First-principles data

Compound & Space group & System & Theory & Remark & ΔE$_{f}$ [eV] \\
\hline
In$_{2}$Ga$_{4}$As$_{5}$Sb & #5 & neutral vacant Ga site (next to 3 As and 1 Sb), pure-element reservoirs, 24-atom supercell & r2SCAN & - & 2.78 \\
RuRh$_{3}$ & #221 & neutral vacant Rh site, 32-atom cell, Rh-rich growth conditions & r2SCAN & - & 2.21 \\
Cs3PS3 & R3m & neutral P-on-S antisite, 28-atom cell, from the pure elements & r2SCAN+rVV10 & - & 2.37 \\
Ta$_{2}$WSe$_{4}$Te$_{2}$ & #156 & neutral B interstitial, pure-element reservoirs, 36-atom supercell & r2SCAN+rVV10 & doubtful: the cells may differ in a second way, such as a distortion that only some of them made, so their differences needn't come from the stated change & 1.03 \\
Co$_{3}$Ni$_{4}$Al$_{7}$ & #6 & neutral C interstitial, pure-element reservoirs, 28-atom supercell & PBEsol & - & 2.82 \\
Ra$_{2}$CaPtO$_{6}$ & #225 & neutral O self-interstitial, pure-element reservoirs, 40-atom supercell & PBEsol & - & 2.90 \\
Sn$_{5}$Ge$_{2}$Si$_{5}$ & #1 & neutral Ge-on-Sn antisite (site 2 of 5), pure-element reservoirs, 24-atom supercell & AM05 & doubtful: it includes the strain energy of another functional's geometry & -0.08 \\
Al$_{2}$S$_{3}$ & #148 & neutral Li interstitial, 70-atom cell, Al-rich growth conditions & HSE06 & doubtful: it includes the strain energy of another functional's geometry & -0.11 \\
Cs$_{2}$RbGaF$_{6}$ & #225 & neutral vacant Rb site, pure-element reservoirs, 40-atom supercell & r2SCAN+D3(BJ) & - & 6.95 \\
Rb$_{2}$NaInF$_{6}$ & #225 & neutral Rb self-interstitial, pure-element reservoirs, 30-atom supercell & r2SCAN & doubtful: a missing or small moment may come from starting with too little spin, or none & 3.84 \\
CaBi$_{2}$O$_{6}$ & #162 & neutral vacant Bi site, pure-element reservoirs, 27-atom supercell & HSE06 & doubtful: it includes the strain energy of another functional's geometry & 8.07 \\
Cu$_{2}$Te & #12 & neutral vacant Cu site (11-fold site), 24-atom cell, Te-rich growth conditions & optB88-vdW & doubtful: it includes the strain energy of another functional's geometry & 0.33 \\
In3Ga5P5As3 & Pmm2 & neutral P vacancy (site 1 of 5), 32-atom cell, from the pure elements & MACE-MPA-0 (machine-learned potential) & - & 2.23 \\
TaW3S4Se4 & Imm2 & neutral Ta interstitial, 24-atom cell, from the pure elements & HSE06+D3(BJ) & doubtful: it includes the strain energy of another functional's geometry & 0.62 \\
Pb$_{3}$CdSn$_{2}$S$_{6}$ & #2 & neutral vacant S site (next to 4 Pb and 2 Sn), pure-element reservoirs, 36-atom supercell & PBEsol & - & 1.94 \\
Hf$_{2}$WTiC$_{4}$ & #160 & neutral Ti-on-W antisite, pure-element reservoirs, 32-atom supercell & r2SCAN & - & -2.36 \\
ordered K$_{0.4}$Li$_{0.6}$Br & #12 & neutral vacant Br site (site 3 of 3), pure-element reservoirs, 30-atom supercell & HSE06 & doubtful: it includes the strain energy of another functional's geometry & 4.42 \\
ScRh$_{4}$Ga$_{3}$ & #47 & neutral C interstitial, pure-element reservoirs, 32-atom supercell & r2SCAN+rVV10+SOC & doubtful: it includes the strain energy of another functional's geometry & 3.42 \\
Cd$_{3}$SnSe$_{4}$ & #123 & neutral Sn-on-Cd antisite (site 2 of 2), pure-element reservoirs, 32-atom supercell & MACE-MPA-0 (machine-learned potential) & - & 0.07 \\
Ti$_{2}$Si$_{3}$C$_{5}$ & #44 & neutral H interstitial, pure-element reservoirs, 50-atom supercell & PBEsol & - & 0.31 \\
Cu$_{3}$Zn & #12 & neutral vacant Zn site, 32-atom cell, Zn-rich growth conditions & HSE06 & doubtful: it includes the strain energy of another functional's geometry & 1.28 \\
ZrNbW$_{4}$ & #216 & neutral vacant Zr site, pure-element reservoirs, 24-atom supercell & MS-PBEl & - & 5.68 \\
Cd5ZnS5Te & P3m1 & neutral Zn interstitial, 36-atom cell, from the pure elements & MACE-MPA-0 (machine-learned potential) & - & 1.03 \\
PbCd$_{2}$STe$_{2}$ & #156 & neutral vacant Cd site (next to 4 Te), pure-element reservoirs, 24-atom supercell & vdW-DF3-opt2 & doubtful: it includes the strain energy of another functional's geometry & 2.23 \\
Ta2NbWS8 & Pmm2 & neutral Ta vacancy (site 2 of 2), 24-atom cell, from the pure elements & MS-B86bl & doubtful: it includes the strain energy of another functional's geometry & 5.53 \\
InGaSSe & R3m & neutral In-on-Se antisite (next to 3 In), 32-atom cell, from the pure elements & rVV10 & doubtful & 2.21 \\
BaIr & #194 & neutral vacant Ir site (site 2 of 2), 32-atom cell, Ir-rich growth conditions & HSE06 & doubtful: it includes the strain energy of another functional's geometry & 1.04 \\
K$_{2}$ZrTaO$_{6}$ & #225 & neutral N interstitial, pure-element reservoirs, 30-atom supercell & r2SCAN & doubtful & 0.40 \\
ZrTi$_{3}$NbN$_{5}$ & #160 & neutral Zr-on-Ti antisite (site 1 of 3), pure-element reservoirs, 40-atom supercell & HSE06 & doubtful: it includes the strain energy of another functional's geometry & -0.14 \\
Hf$_{2}$ZrN & #52 & neutral Zr self-interstitial, pure-element reservoirs, 32-atom supercell & PBEsol & - & 4.29 \\
LiAgAl$_{2}$Se$_{4}$ & #121 & neutral Ag-on-Al antisite, pure-element reservoirs, 40-atom supercell & SevenNet-l3i5 (machine-learned potential) & - & 2.52 \\
Pt$_{9}$CuZn$_{2}$ & #123 & neutral Cu-on-Pt antisite (site 1 of 4), pure-element reservoirs, 48-atom supercell & PET-OMat-S (machine-learned potential) & - & 0.02 \\